## the reaction CH3CH(CH2)NCHCH* → CH3C(CH2)NCHCH* + H* on Ni/Si-terminated NiSi(010) (axes b < a < c)
r2SCAN+rVV10//rev-vdW-DF2 results
remark: the same calculation in rev-vdW-DF2 missed its lab check
activation barrier from the adsorbed reactant: 0.93 eV

## bare θ-TaN(0001), ending in Ta, N atom (in C4H12NSi; bonded to 2 C and Si, and to Ta of the surface) of reacted SiMe3(NMe2) (split into C4H12NSi (on Ta), CH2 (on Ta) and H (on Ta)), at a coverage of 1.12/nm²
RPBE ΔSCF on r2SCAN+rVV10 geometries results
remark: its lab check passed, but had no case like this; the surface is metastable, as it has a lower form; other products may be lower
core-level N 1s binding energy (from the Fermi level, calibrated to one measured line): 399.05 eV
core-level N 1s binding-energy shift (relative to the substrate's own line): 1.03 eV

## unmodified MgO (100) surface, ordered monolayer of the sulfonic acid C10H5F17O3S (R-SO3H → RSO3* + H*, R = 1H,1H,2H,2H-perfluorodecyl, H* on a surface anion), molecules packed at 3.79 per nm², 2 to a cell
optB88-vdW on rev-vdW-DF2 geometries results
remark: not checked against measurements
reaction energy per molecule (from the uncoated surface and the gas, negative if favourable): -3.47 eV

## amorphous indium gallium zinc oxide with an atomic ratio of In:Ga:Zn = 2:1:2, O atom (bonded to 1 In, 2 Ga and 1 Zn; 3.92 Å from the defect) at interstitial H (charge +1; as a hydroxyl; nearest metals Zn at 2.5 Å, Zn at 2.6 Å, In at 2.8 Å, In at 2.8 Å and In at 3.2 Å)
r²SCAN results
remark: such values missed their lab check; a learned potential made the glass; includes a lasting rearrangement of the glass
quadrupole coupling C_Q of ¹⁷O: 2.14 MHz
field-gradient asymmetry η: 0.84

## solid Re(C5HMe4)O3 (C5HMe4 has SMILES Cc1c(C)c(C)[cH-]c1C), molecular crystal, space group P21/c
PBE0-D4//rev-vdW-DF2 results
remark: the same calculation in rev-vdW-DF2 missed its lab check on differences between like compounds; melting and decomposition are ignored; this method overstates metal-organics' vapor pressures, on average over tenfold
log10 of the vapor pressure in Pa (25 °C): -3.4
log10 of the vapor pressure in Pa (125 °C): 1.6
log10 of the vapor pressure in Pa (175 °C): 3.2
log10 of the vapor pressure in Pa (225 °C): 4.5
sublimation temperature at a vapor pressure of 1 Torr: 413 K

## wurtzite GaN (P63mc), Fe on Ga's site next to In on Ga's site, charge 0, spin 5/2, about Cs symmetry, nucleus: Fe with 4 N at 1.95 to 1.98 Å, part of the defect and with the most spin
r2SCAN on HSE06 geometries results
net spin on the atom (in its Voronoi cell): 3.986 electrons

## β-Si$_3$N$_4$, defect pair of a C-on-Si substitution and a C-on-Si substitution (CSi–CSi), total magnetization (μB): 1 for q = -1, 0 for q = -2, metastable minimum for q = -1
HSE06 + one-dimensional multiphonon theory results
remark: one charge is never the lowest (negative U); the carrier changes its orbital on the way; from an extrapolated curve; near or past the s-wave limit, so it only shows fast capture; such values missed their lab check badly, and real capture can be far faster
direct multiphonon capture cross-section at 300 K (hole capture at charge -2): 1.5e-13 cm²
direct multiphonon capture cross-section at 150 K (hole capture at charge -2): 2.8e-13 cm²
direct multiphonon capture cross-section at 450 K (hole capture at charge -2): 1.3e-13 cm²
direct multiphonon capture coefficient at 300 K (hole capture at charge -2): 1.8e-06 cm³/s
activation energy of the capture cross-section near 300 K (hole capture at charge -2): -0.02 eV

## freestanding HfO$_2$ membrane with (011) faces and 8 cation layers, derived from the polar oIII polymorph (Pca2_1), polar axis along c, 2 H$_2$O adsorbed on each surface and 1 H⁺ transferred from the positive to the negative surface per 37 Å² cell
PBEsol on r2SCAN+rVV10 geometries results
remark: not checked against measurements; the bare film is only metastable
energy change from the bare film (per cell, taking up H2O, negative if favorable): -7.065 eV